Simulation summary

## MgZnCl4 (C2/m, no. 12), 2D slab, number of layers: 2
PBE+D3(BJ) results
mean NN distance: 2.480 angstrom
thickness between the outermost atoms: 8.666 angstrom
average interlayer distance d: 5.891 angstrom

## TlInP2 (R3m, no. 160), (11-20) surface, 4.3-Å-thick slab
GGA-PBE results
mean NN distance: 2.540 angstrom
film thickness t from the outermost nuclear positions: 2.688 angstrom
shortest interatomic contact: 2.515 angstrom

## CuBiOTe (P4/nmm, no. 129), (100) surface, 4.0-Å-thick slab
GGA-PBEsol results
mean NN distance: 2.263 angstrom
film thickness t from the outermost nuclear positions: 2.446 angstrom
shortest interatomic contact: 2.107 angstrom

## InGaSe2 (Cm, no. 8), 2D slab, layer number N = 1
PBE+D3(BJ) results
mean NN distance: 2.532 angstrom
thickness between the outermost atoms: 5.328 angstrom
a-axis lattice constant: 3.897 angstrom
lattice parameter b: 6.786 angstrom